Calculated properties

| crystal | space group | system | theory | remark | result |
|---|---|---|---|---|---|
| diamond cubic Si | - | pair made of gold on a lattice site and interstitial vanadium, charge 0, spin 1, about C3v symmetry, nucleus: Si with 3 Si at 2.34 to 2.41 Å, 1 Au at 2.44 Å and 1 V at 2.74 Å, 2.74 Å from the atom with the most spin, mean of 3 alike | DD-PBE0 on HSE06 geometries | the isotropic part lacks core polarization | isotropic ²⁹Si hyperfine coupling a 24.1 MHz; axial ²⁹Si hyperfine coupling b (A∥ = a + 2b) 3.23 MHz |
| homogeneous gas-phase protolytic reaction between AlH(CH3)2 and PH3 producing AlH(CH3)(PH2) and CH4 | - | - | transition-state theory with Eckart tunneling on PBE0-D3(BJ)//ωB97X-D3(BJ) | the same calculation in ωB97M-V missed its lab check on rates | log10 of the rate constant in cm³ molecule⁻¹ s⁻¹ (100 °C, high-pressure limit) -22.4; log10 of the rate constant in cm³ molecule⁻¹ s⁻¹ (200 °C, high-pressure limit) -20.6; log10 of the rate constant in cm³ molecule⁻¹ s⁻¹ (300 °C, high-pressure limit) -19.3; log10 of the rate constant in cm³ molecule⁻¹ s⁻¹ (400 °C, high-pressure limit) -18.3 |
| Zr on Mo's site in amorphous Mo2C | - | mean over sites | DFT (r2SCAN) | a learned potential made the glass | Bader charge of Zr 1.42 e; Bader volume of Zr 12.5 Å³; magnetic moment of Zr 0 μB; distance from Zr to its nearest atom 2.28 Å |
| cubic SrTiO3 (Pm-3m) doped with W on 3.7% of the Ti sites (6.2×10²⁰ cm⁻³) | - | periodic array of neutral dopants, at the undoped r2SCAN lattice, no spin-orbit coupling | TASK on r2SCAN geometries | not checked against measurements | Fermi level above the conduction band edge (undoped host with as many electrons in jellium) 0.153 eV |
| α-cristobalite SiO2(101) slab bearing 4.9 single silanols (≡Si-OH) per square nanometer of surface | - | band of the Si-O stretch of O bonded to Hf and Si (mixed with the Hf-O stretch of O bonded to Hf and Si; one mode per cell) at the reacting site before the step O-HfI3* + H2S → O-HfI2(SH)* + HI (earlier: HfI4 binds at O-H and loses I as HI), 1.6 nm² cell | r2SCAN+rVV10 | not checked against measurements | infrared intensity (per cell, field normal to the surface) 420 km/mol |
| trigonal SnS2 | P-3m1, No. 164 | 1T polytype, in shear on (0001) along [2-1-10], other stresses relaxed | r2SCAN+rVV10 | the indices depend on the axes' setting, which may be turned 180° about c from the usual one | strain normal to the plane (at 1.4% shear strain) 0.0 %; strain normal to the plane (at 3.5% shear strain) 0.3 %; strain normal to the plane (at 5.2% shear strain) 0.6 %; strain normal to the plane (at 6.1% shear strain) 0.8 %; strain normal to the plane (at 7% shear strain) 1.0 %; strain normal to the plane (at 7.8% shear strain) 1.2 % |
| missing oxygen atom in amorphous In-La oxide with an In-to-La atomic ratio of 5:1 | - | mean over sites | HSE06 + transition-state theory with r2SCAN prefactors | a learned potential made the glass; not checked against measurements; leaves out hops that are too fast for the theory, which lowers the mean | log10 of the lowest-barrier hop's rate per second (charge +2, the vacancy moves, at 100 °C) 7.3; log10 of the lowest-barrier hop's rate per second (charge +2, the vacancy moves, at 250 °C) 8.9 |
| aqueous cleavage of the Zn-O bond of Zn(OH)(H2O)2-OZn(OH)(H2O)2 (a cluster model of an oxide of In, Ga, Zn or Sn, such as IGZO or ITO) by Cl⁻ | - | 3 further explicit waters, etchant at 1 mol/L, a path on which the metal first binds the new group | ωB97M-V/C-PCM//B3LYP-D4 | this method missed its lab check; includes the metal's uptake of water; the metal may hold too few waters; forms with a further bridge, which can be much lower, were left out | Gibbs energy of the reactant complex relative to the separated reactants (25 °C) -17.1 kJ/mol; Gibbs energy of the intermediate relative to the separated reactants (with the bond whole and a new group other than water on the metal, 25 °C) -46.5 kJ/mol |
| the reaction SiHCl3* → SiCl3* + H* on Ni/Si-terminated NiSi(111) precovered with 1.9 Me-amd per nm² | - | 1.54 nm² cell, Me-amd: N,N'-dimethylacetamidinate | optB88-vdW//rev-vdW-DF2 | the same calculation in rev-vdW-DF2 missed its lab check on clean surfaces' barriers; the layer rearranges into a higher form than its reference, and a lower one may exist; the search may have missed a lower arrangement of the layer; any barrier to entering the layer is left out | energy of the transition state relative to the gas-phase reactant -0.18 eV |
| HF attack on SiH3-Cl with Si–Cl cleavage in water | - | 3 further explicit waters, etchant at 1 mol/L, associative path | LC-ωPBE-D3(BJ)/SMD//B3LYP-D4 | this method missed its lab check; the change with temperature is unreliable | log10 of the Eyring rate per bond in s⁻¹ (80 °C, 1 mol/L of etchant) 7.5 |
| bare MgO(100) | - | ordered monolayer of C6H6O (R-OH → RO* + H*, R = phenyl, H* on a surface anion), 4.55 molecules per nm², 2 per cell | r2SCAN+rVV10 on rev-vdW-DF2 geometries | this kind of calculation missed its lab check; such changes were mostly too negative; protons moved, so the layer isn't quite the equation's product | change in work function on coating (the step in the vacuum level, with no band bending) 0.94 eV |
| amorphous indium gallium zinc oxide with an atomic ratio of In:Ga:Zn = 3:1:1 | - | O atom (bonded to 3 In and 1 Zn; 3.04 Å from the defect) at interstitial H (charge -1; as a hydroxyl; nearest metals Zn at 2.3 Å, In at 2.5 Å, Zn at 2.5 Å, In at 2.7 Å and In at 3.0 Å) | HSE06 on r2SCAN geometries | such values missed their lab check; a learned potential made the glass; metals trap two of the electrons, and in HSE06 such forms are almost never as stable as charge +1 | quadrupole coupling C_Q of ¹⁷O 1.41 MHz |